When a Zn atom (bonded to 4 O; 3.33 Å from the defect) at an O vacancy (charge 0; the missing O was bonded to 3 Ga; nearest metals Ga at 1.7 Å, Ga at 1.9 Å, Ga at 2.4 Å, Ga at 2.8 Å and Zn at 3.3 Å) in amorphous InGaZnO4 (cooled at 3 K/ps) is calculated with LAK on r²SCAN geometries (remark: such values missed their lab check; a learned potential made the glass), the zinc-67 quadrupolar coupling C_Q is 17.2 MHz.